Simulation summary

Q: What does rVV10 give for a sheet of HfZrS2Te2 in P2/m (1 layer)?
A: The cleavage energy is 0.40 J/m².

Q: What does PET-OMat-S (machine-learned potential) give for a neutral Ta antisite on the Mo site (Ta_Mo) in hexagonal TaMo2TiS8 in P-6m2 (36-atom cell, from the pure elements) (remark: doubtful: it includes the strain energy of another functional's geometry)?
A: The formation energy is -0.67 eV.

Q: What does MACE-MPA-0 (machine-learned potential) give for the neutral Cu vacancy (V_Cu) (site 4 of 4) in triclinic Cu7Pt3 in P-1 (30-atom cell, Pt-rich)?
A: The formation energy is 1.05 eV.

Q: What does SevenNet-0 (machine-learned potential) give for monoclinic Cu2ThBa2Se5 in C2/m?
A: The volume is 27.2 Å³ per atom.

Task: estimate the HSE06 result for a Zn-on-Co substitution (Zn_Co) in A15 CoV3 (1 in 8).
Answer: density of states within about 0.4 eV of the Fermi level 0.656 states/eV per atom

Q: What does HISS give for tetragonal Pt8Ir in I4/mmm?
A: The density of states within about 0.2 eV of the Fermi level is 1.177 states/eV per atom.

Q: What does LDA give for a neutral Ti antisite on the Co site (Ti_Co) in hexagonal SnCoTi in P63/mmc (36-atom cell)?
A: The density of states within about 0.4 eV of the Fermi level is 0.927 states/eV per atom.

Task: estimate the r2SCAN result for monoclinic BaAsF in C2/m.
Answer: shortest distance between two atoms 2.547 Å

Q: What does PBEsol give for the neutral Cs vacancy (V_Cs) in monoclinic ThLi2Cs2Se4 in C2/m (27-atom cell)?
A: The calculated widest gap near the Fermi level is 2.128 eV and the calculated gap between filled and empty levels is 0.000 eV.

Task: estimate the r2SCAN result for Bi substituting for Sn in Pb5SnS5Se in P3m1 (1 in 4) (remark: doubtful).
Answer: substitution energy 0.46 eV

Task: estimate the HSE06 result for hexagonal CuAuPt2 in P63/mmc.
Answer: calculated band gap 0.00 eV

Q: What does r2SCAN+D4 give for monoclinic LiSbS(100) in P21/m (8.8 Å film)?
A: The ionization energy is 4.78 eV.

Q: What does PBEsol give for triclinic Ta2Al2Mg4SeN7 in P1 (far pair)?
A: The calculated widest gap near the Fermi level is 2.373 eV and the calculated gap between filled and empty levels is 0.280 eV.

Task: estimate the r2SCAN+rVV10 result for TlFeBr3 in Pnma (remark: doubtful: it includes the strain energy of another functional's geometry).
Answer: formation energy -1.00 eV per atom

Q: What does vdW-DF2 give for orthorhombic Sn2CoFeCu in Pmma?
A: The volume is 17.3 Å³ per atom.

Q: What does r2SCAN+D3(BJ) give for monoclinic BiSb3S2Se4 in Pm?
A: The volume is 27.1 Å³ per atom.

Q: What does MACE-MPA-0 (machine-learned potential) give for Zr substituting for Al in B2 RuAl in Pm-3m (1 in 16)?
A: The substitution energy is 0.23 eV.

Task: estimate the HSE12 result for a sheet of Zr3TaS8 in R-3m (2 layers).
Answer: density of states within about 0.2 eV of the Fermi level 0.301 states/eV per atom

Q: What does HISS give for a (11-20) thin film of CuKCl2 (about 10 Å thick (on the ordered crystal's own axes), with Na for the outermost K)?
A: The ionization energy is 7.43 eV.

Q: What does r2SCAN give for Al substituting for Pd (next to 4 Co, 5 Ni and 3 Pd) in Co2Pd3Ni3 in Cm (1 in 9)?
A: The density of states within about 0.4 eV of the Fermi level is 0.948 states/eV per atom, the spin polarisation near the Fermi level is -67.24 %, the net spin moment of the cell is 20.3 μB and the largest spin moment on one atom is 2.120 μB.

Task: estimate the PBEsol result for orthorhombic In5Ir in Pmma.
Answer: density of states within about 0.4 eV of the Fermi level 0.346 states/eV per atom

Task: estimate the PBEsol result for a neutral interstitial H atom (H_i) in rhombohedral AlCu2Ca in R-3m (32-atom cell, from the pure elements).
Answer: formation energy -0.40 eV

Q: What does HSE06 give for the neutral Ir vacancy (V_Ir) (site 1 of 5) in tetragonal Ir12Hf3Sc in P4/mmm (32-atom cell)?
A: The density of states within about 0.4 eV of the Fermi level is 0.575 states/eV per atom.

Q: What does LDA give for orthorhombic PdSr2(001) in Pnma (14.5 Å film)?
A: The calculated band gap is 0.00 eV.

Task: estimate the HSE06 result for tetragonal NiPdPtMo(110) in P4mm (5.7 Å film).
Answer: density of states within about 0.2 eV of the Fermi level 0.550 states/eV per atom

Task: estimate the r2SCAN result for a Hf-on-Ba substitution (Hf_Ba) in tetragonal Ti2LaBaO5 in P4/mmm (1 in 4).
Answer: substitution energy 4.34 eV

Task: estimate the PET-OMat-S (machine-learned potential) result for an Ag-on-Ir substitution (Ag_Ir) in cubic NiIrNbMg in F-43m (1 in 8).
Answer: substitution energy 1.70 eV

Q: What does LDA give for tetragonal zinc silicate(101) in I-42m (12.1 Å film) (remark: doubtful: it includes the strain energy of another functional's geometry)?
A: The surface energy is 0.78 J/m².

Q: What does PBEsol+D3 give for a Sb-on-Te substitution (Sb_Te) (next to 4 Cd) in trigonal HgCd3SeTe3 in P3m1 (1 in 12) (remark: doubtful: it includes the strain energy of another functional's geometry)?
A: The substitution energy is 1.45 eV.

Task: estimate the LDA result for trigonal IrCuK2H6(11-20) in P-3m1 (8.4 Å film).
Answer: ionization energy 3.68 eV

Task: estimate the PET-OMat-S (machine-learned potential) result for Hg2SiS4 in I-42m.
Answer: shear modulus (Hill average) 12.55 GPa, Young's modulus (Hill average) 33.16 GPa, elastic constant C11 38.52 GPa, elastic constant C12 23.03 GPa, elastic constant C13 28.54 GPa and elastic constant C33 45.45 GPa

Q: What does BLYP give for MoAl4 in Cm?
A: The density of states within about 0.4 eV of the Fermi level is 0.355 states/eV per atom.